We ran r²SCAN on HSE06 geometries on the (C_O + Cu_i) complex in monoclinic HfO2 in P21/c, no. 14 (charge 0, spin 1/2, on the O site with 4 Hf at a mean 2.20 Å, about C1 symmetry, nucleus: Hf with 6 O at 2.04 to 2.31 Å and 1 C at 2.21 Å, 2.21 Å from the atom with the most spin) (remark: hardly checked against measurements for such a metal; the isotropic part lacks core polarization) and found that its ¹⁷⁷Hf isotropic hyperfine parameter a_iso is -12.7 MHz and its ¹⁷⁷Hf dipolar HFC A_dip (A∥ = A_iso + 2A_dip) is 1.36 MHz.